non-crystalline In–Ga–Zn oxide with [In]:[Ga]:[Zn] = 1:2:1, Ga atom (bonded to 4 O; 3.34 Å from the defect) at interstitial H (charge -1; as a hydroxyl; nearest metals Ga at 2.4 Å, In at 2.5 Å, Ga at 3.0 Å, In at 3.3 Å and Ga at 3.3 Å) by r2SCAN (remark: not checked against measurements; a learned potential made the glass; metals trap two of the electrons, and in HSE06 such forms are almost never as stable as charge +1; includes a lasting rearrangement of the glass; without the cell's charged background, about 0.2 eV higher per unit of positive charge; with the core hole its sign may differ) => initial-state chemical shift of the Ga 1s binding energy from its mean in the defect-free film 0.35 eV, defect-induced initial-state shift in the Ga 1s binding energy of the same atom 0.07 eV
InGaZnO4 (amorphous, low density, 4.75 g/cm³), Ga atom (bonded to 4 O; 2.39 Å from the defect) at interstitial H (charge -1; as a hydroxyl; nearest metals Ga at 2.4 Å, In at 2.5 Å, In at 2.6 Å, In at 2.8 Å and Ga at 3.0 Å) by r2SCAN (remark: not checked against measurements; a learned potential made the glass; it may ionize in a larger cell; metals trap two of the electrons, and in HSE06 such forms are almost never as stable as charge +1; without the cell's charged background, about 0.2 eV higher per unit of positive charge; with the core hole its sign may differ) => initial-state chemical shift of the Ga 1s binding energy from its mean in the defect-free film 0.17 eV, defect-induced initial-state shift in the Ga 1s binding energy of the same atom 0.01 eV
non-crystalline In–Ga–Zn oxide with [In]:[Ga]:[Zn] = 4:2:3, Ga atom (with a share of the trapped electrons; neighbours O at 1.82, 1.84 and 1.90 Å; nearest metal In at 2.90 Å; 1.59 Å from the defect) at an O vacancy (charge 0; the missing O was bonded to 2 In and 1 Ga; nearest metals Ga at 1.6 Å, In at 1.8 Å, In at 1.9 Å, In at 3.1 Å and Ga at 3.3 Å) by r2SCAN (remark: not checked against measurements; a learned potential made the glass; with the core hole its sign may differ) => initial-state chemical shift of the Ga 1s binding energy from its mean in the defect-free film 0.51 eV, defect-induced initial-state shift in the Ga 1s binding energy of the same atom 0.51 eV
non-crystalline In–Ga–Zn oxide with [In]:[Ga]:[Zn] = 1:4:1, Ga atom (bonded to 5 O; to 6 O without the defect; 3.82 Å from the defect) at an O vacancy holding one H (charge -1; as H on metal; the missing O was bonded to 3 Ga; nearest metals Ga at 1.8 Å, Ga at 2.0 Å, Ga at 2.3 Å, In at 2.8 Å and Ga at 2.9 Å) by r2SCAN (remark: not checked against measurements; a learned potential made the glass; metals trap two of the electrons, and in HSE06 such forms are almost never as stable as charge +1; includes a lasting rearrangement of the glass; without the cell's charged background, about 0.2 eV higher per unit of positive charge; with the core hole its sign may differ) => initial-state chemical shift of the Ga 1s binding energy from its mean in the defect-free film -0.21 eV, defect-induced initial-state shift in the Ga 1s binding energy of the same atom 0.29 eV
amorphous Ga2O3, Ga atom (bonded to 5 O; 3.77 Å from the defect) at interstitial H (charge -1; as a hydroxyl; nearest metals Ga at 2.0 Å, Ga at 2.5 Å, Ga at 2.5 Å, Ga at 3.1 Å and Ga at 3.7 Å) by r2SCAN (remark: not checked against measurements; a learned potential made the glass; metals trap two of the electrons, and in HSE06 such forms are almost never as stable as charge +1; without the cell's charged background, about 0.2 eV higher per unit of positive charge; with the core hole its sign may differ) => initial-state chemical shift of the Ga 1s binding energy from its mean in the defect-free film -0.19 eV, defect-induced initial-state shift in the Ga 1s binding energy of the same atom 0.05 eV
non-crystalline In–Ga–Zn oxide with [In]:[Ga]:[Zn] = 10:1:1, Ga atom (bonded to 5 O; 2.77 Å from the defect) at interstitial H (charge -1; as H on metal; nearest metals In at 1.9 Å, In at 2.0 Å, Ga at 2.8 Å, Ga at 3.0 Å and In at 3.1 Å) by r2SCAN (remark: not checked against measurements; a learned potential made the glass; usually not the lowest form at this charge; without the cell's charged background, about 0.2 eV higher per unit of positive charge; with the core hole its sign may differ) => initial-state chemical shift of the Ga 1s binding energy from its mean in the defect-free film -0.04 eV, defect-induced initial-state shift in the Ga 1s binding energy of the same atom 0.09 eV
a-GaZnO (Ga:Zn = 1:1), Ga atom (bonded to 4 O; 3.79 Å from the defect) at an O vacancy (charge 0; the missing O was bonded to 2 Ga and 1 Zn; nearest metals Zn at 1.6 Å, Ga at 1.6 Å, Ga at 2.7 Å, Zn at 3.7 Å and Ga at 3.7 Å) by r2SCAN (remark: not checked against measurements; a learned potential made the glass; with the core hole its sign may differ) => initial-state chemical shift of the Ga 1s binding energy from its mean in the defect-free film 0.48 eV, defect-induced initial-state shift in the Ga 1s binding energy of the same atom 0.10 eV
amorphous Ga-Zn oxide (Ga:Zn = 2:1), Ga atom (bonded to 4 O; 3.40 Å from the defect) at interstitial H (charge +1; as a hydroxyl; nearest metals Ga at 2.4 Å, Zn at 2.5 Å, Zn at 2.5 Å, Ga at 2.7 Å and Ga at 2.8 Å) by r2SCAN (remark: not checked against measurements; a learned potential made the glass; without the cell's charged background, about 0.2 eV higher per unit of positive charge; with the core hole its sign may differ) => initial-state chemical shift of the Ga 1s binding energy from its mean in the defect-free film 0.06 eV, defect-induced initial-state shift in the Ga 1s binding energy of the same atom 0.03 eV
a-InGaO (In:Ga = 1:1), Ga atom (bonded to 4 O and 1 H; to 5 O without the defect; 1.91 Å from the defect) at an O vacancy holding two H (charge 0; as two H on metals; the missing O was bonded to 1 In and 2 Ga; nearest metals Ga at 1.9 Å, Ga at 2.0 Å, In at 2.2 Å, In at 3.2 Å and Ga at 3.2 Å) by r2SCAN (remark: not checked against measurements; a learned potential made the glass; with the core hole its sign may differ) => initial-state chemical shift of the Ga 1s binding energy from its mean in the defect-free film 0.65 eV, defect-induced initial-state shift in the Ga 1s binding energy of the same atom 0.34 eV
non-crystalline In–Ga–Zn oxide with [In]:[Ga]:[Zn] = 1:1:4, Ga atom (bonded to 4 O; 2.97 Å from the defect) at an O vacancy (charge +2; the missing O was bonded to 2 Ga and 1 Zn; nearest metals Zn at 2.6 Å, Ga at 3.0 Å, Zn at 3.1 Å, Ga at 3.1 Å and In at 3.1 Å) by r2SCAN (remark: not checked against measurements; a learned potential made the glass; includes a lasting rearrangement of the glass; without the cell's charged background, about 0.2 eV higher per unit of positive charge; with the core hole its sign may differ) => initial-state chemical shift of the Ga 1s binding energy from its mean in the defect-free film 0.06 eV, defect-induced initial-state shift in the Ga 1s binding energy of the same atom -0.01 eV
a-GaZnO (Ga:Zn = 1:5), Ga atom (bonded to 4 O; 3.97 Å from the defect) at interstitial H (charge +1; as a hydroxyl; nearest metals Zn at 2.4 Å, Zn at 2.5 Å, Zn at 2.5 Å, Zn at 2.6 Å and Zn at 2.6 Å) by r2SCAN (remark: not checked against measurements; a learned potential made the glass; without the cell's charged background, about 0.2 eV higher per unit of positive charge; with the core hole its sign may differ) => initial-state chemical shift of the Ga 1s binding energy from its mean in the defect-free film 0.18 eV, defect-induced initial-state shift in the Ga 1s binding energy of the same atom 0.48 eV
a-InGaO (In:Ga = 1:2), Ga atom (bonded to 5 O; 3.49 Å from the defect) at an O vacancy (charge 0; the missing O was bonded to 1 In and 2 Ga; nearest metals Ga at 1.6 Å, Ga at 1.7 Å, In at 2.2 Å, In at 3.3 Å and Ga at 3.5 Å) by r2SCAN (remark: not checked against measurements; a learned potential made the glass; with the core hole its sign may differ) => initial-state chemical shift of the Ga 1s binding energy from its mean in the defect-free film 0.23 eV, defect-induced initial-state shift in the Ga 1s binding energy of the same atom 0.04 eV
non-crystalline In–Ga–Zn oxide with [In]:[Ga]:[Zn] = 2:3:1, Ga atom (bonded to 5 O; 3.15 Å from the defect) at interstitial H (charge -1; as H on metal; nearest metals In at 1.8 Å, Ga at 1.8 Å, Zn at 2.8 Å, Ga at 3.0 Å and In at 3.1 Å) by r2SCAN (remark: not checked against measurements; a learned potential made the glass; usually not the lowest form at this charge; without the cell's charged background, about 0.2 eV higher per unit of positive charge; with the core hole its sign may differ) => initial-state chemical shift of the Ga 1s binding energy from its mean in the defect-free film -0.22 eV, defect-induced initial-state shift in the Ga 1s binding energy of the same atom -0.24 eV
non-crystalline In–Ga–Zn oxide with [In]:[Ga]:[Zn] = 1:3:2, Ga atom (bonded to 4 O; 3.88 Å from the defect) at an O vacancy (charge +2; the missing O was bonded to 1 In, 1 Ga and 2 Zn; nearest metals In at 2.4 Å, Zn at 2.5 Å, Zn at 2.8 Å, Ga at 3.0 Å and Ga at 3.3 Å) by r2SCAN (remark: not checked against measurements; a learned potential made the glass; without the cell's charged background, about 0.2 eV higher per unit of positive charge; with the core hole its sign may differ) => initial-state chemical shift of the Ga 1s binding energy from its mean in the defect-free film 0.19 eV, defect-induced initial-state shift in the Ga 1s binding energy of the same atom 0.03 eV
non-crystalline In–Ga–Zn oxide with [In]:[Ga]:[Zn] = 3:1:2, Ga atom (bonded to 4 O; 3.82 Å from the defect) at an O vacancy (charge 0; the missing O was bonded to 1 In and 3 Zn; nearest metals In at 1.7 Å, Zn at 2.0 Å, Zn at 2.3 Å, Zn at 2.5 Å and Zn at 3.4 Å) by r2SCAN (remark: not checked against measurements; a learned potential made the glass; it may ionize in a larger cell; with the core hole its sign may differ) => initial-state chemical shift of the Ga 1s binding energy from its mean in the defect-free film 0.17 eV, defect-induced initial-state shift in the Ga 1s binding energy of the same atom 0.21 eV
non-crystalline In–Ga–Zn oxide with [In]:[Ga]:[Zn] = 1:1:2, Ga atom (bonded to 4 O; 3.59 Å from the defect) at an O vacancy holding one H (charge -1; as H on metal; the missing O was bonded to 1 In and 2 Zn; nearest metals Zn at 1.9 Å, Zn at 2.3 Å, Zn at 2.9 Å, In at 2.9 Å and Zn at 3.3 Å) by r2SCAN (remark: not checked against measurements; a learned potential made the glass; it may ionize in a larger cell; metals trap two of the electrons, and in HSE06 such forms are almost never as stable as charge +1; includes a lasting rearrangement of the glass; without the cell's charged background, about 0.2 eV higher per unit of positive charge; with the core hole its sign may differ) => initial-state chemical shift of the Ga 1s binding energy from its mean in the defect-free film -0.21 eV, defect-induced initial-state shift in the Ga 1s binding energy of the same atom 0.03 eV
non-crystalline In–Ga–Zn oxide with [In]:[Ga]:[Zn] = 2:1:2, Ga atom (bonded to 4 O; 3.71 Å from the defect) at interstitial H (charge -1; as a hydroxyl; nearest metals Zn at 2.3 Å, Ga at 2.5 Å, Ga at 2.5 Å, Zn at 2.6 Å and Zn at 2.8 Å) by r2SCAN (remark: not checked against measurements; a learned potential made the glass; metals trap two of the electrons, and in HSE06 such forms are almost never as stable as charge +1; without the cell's charged background, about 0.2 eV higher per unit of positive charge; with the core hole its sign may differ) => initial-state chemical shift of the Ga 1s binding energy from its mean in the defect-free film 0.12 eV, defect-induced initial-state shift in the Ga 1s binding energy of the same atom -0.18 eV
a-InGaO (In:Ga = 2:1), Ga atom (bonded to 4 O; to 5 O without the defect; 3.22 Å from the defect) at an O vacancy holding one H (charge -1; as H on metal; the missing O was bonded to 2 In and 1 Ga; nearest metals In at 1.8 Å, In at 2.2 Å, Ga at 2.9 Å, Ga at 3.2 Å and Ga at 3.2 Å) by r2SCAN (remark: not checked against measurements; a learned potential made the glass; it may ionize in a larger cell; metals trap two of the electrons, and in HSE06 such forms are almost never as stable as charge +1; without the cell's charged background, about 0.2 eV higher per unit of positive charge; with the core hole its sign may differ) => initial-state chemical shift of the Ga 1s binding energy from its mean in the defect-free film -0.02 eV, defect-induced initial-state shift in the Ga 1s binding energy of the same atom -0.01 eV
non-crystalline In–Ga–Zn oxide with [In]:[Ga]:[Zn] = 2:2:1, Ga atom (bonded to 5 O; 3.98 Å from the defect) at interstitial H (charge +1; as a hydroxyl; nearest metals Zn at 2.5 Å, Zn at 2.6 Å, Ga at 2.7 Å, In at 2.7 Å and In at 2.9 Å) by r2SCAN (remark: not checked against measurements; a learned potential made the glass; without the cell's charged background, about 0.2 eV higher per unit of positive charge; with the core hole its sign may differ) => initial-state chemical shift of the Ga 1s binding energy from its mean in the defect-free film -0.14 eV, defect-induced initial-state shift in the Ga 1s binding energy of the same atom 0.17 eV
amorphous In-Ga-Zn oxide (In:Ga:Zn = 1:3:6), Ga atom (bonded to 4 O; 3.81 Å from the defect) at an O vacancy (charge 0; the missing O was bonded to 1 Ga and 3 Zn; nearest metals Zn at 1.5 Å, Ga at 1.5 Å, Zn at 2.0 Å, Zn at 2.3 Å and Zn at 3.4 Å) by r2SCAN (remark: not checked against measurements; a learned potential made the glass; with the core hole its sign may differ) => initial-state chemical shift of the Ga 1s binding energy from its mean in the defect-free film 0.03 eV, defect-induced initial-state shift in the Ga 1s binding energy of the same atom 0.07 eV
a-InGaO (In:Ga = 1:5), Ga atom (bonded to 5 O; 3.31 Å from the defect) at interstitial H (charge -1; as a hydroxyl; nearest metals Ga at 2.6 Å, Ga at 2.6 Å, Ga at 2.7 Å, Ga at 2.8 Å and Ga at 2.8 Å) by r2SCAN (remark: not checked against measurements; a learned potential made the glass; metals trap two of the electrons, and in HSE06 such forms are almost never as stable as charge +1; includes a lasting rearrangement of the glass; without the cell's charged background, about 0.2 eV higher per unit of positive charge; with the core hole its sign may differ) => initial-state chemical shift of the Ga 1s binding energy from its mean in the defect-free film -0.52 eV, defect-induced initial-state shift in the Ga 1s binding energy of the same atom 0.00 eV
non-crystalline In–Ga–Zn oxide with [In]:[Ga]:[Zn] = 4:1:1, Ga atom (bonded to 4 O; 3.93 Å from the defect) at an O vacancy (charge +2; the missing O was bonded to 2 In, 1 Ga and 1 Zn; nearest metals Ga at 2.3 Å, In at 2.3 Å, In at 2.5 Å, Zn at 2.7 Å and In at 3.6 Å) by r2SCAN (remark: not checked against measurements; a learned potential made the glass; includes a lasting rearrangement of the glass; without the cell's charged background, about 0.2 eV higher per unit of positive charge; with the core hole its sign may differ) => initial-state chemical shift of the Ga 1s binding energy from its mean in the defect-free film 0.12 eV, defect-induced initial-state shift in the Ga 1s binding energy of the same atom 0.31 eV